First-principles data

Compound  System  Method  Remark  avg. phonon-defect scattering rate (ΔIFC only, f = 2 THz) [ns⁻¹]  avg. phonon-defect scattering rate (ΔIFC only, f = 3 THz) [ns⁻¹]  avg. phonon-defect scattering rate (ΔIFC only, f = 4 THz) [ns⁻¹]  avg. phonon-defect scattering rate (ΔIFC only, f = 6 THz) [ns⁻¹]  avg. phonon-defect scattering rate (ΔIFC only, f = 8 THz) [ns⁻¹]  avg. phonon-defect scattering rate (ΔIFC only, f = 12 THz) [ns⁻¹]
4H-CSi  Ni atom occupying a C lattice site, 4H polytype, quasi-cubic (k) C site, charge +2, Ni relaxed off the site, like an interstitial beside a vacancy, no free-carrier scattering, 1e20 defects/cm³  HSE06 (partly with r²SCAN force constants) + T-matrix and Boltzmann transport  the same calculation in r2SCAN missed its lab check on dopants that give free carriers; the defect's scattering is probably a little low; from a small supercell, whose images affect the defect strongly  0.66  6.0  76  86  140  140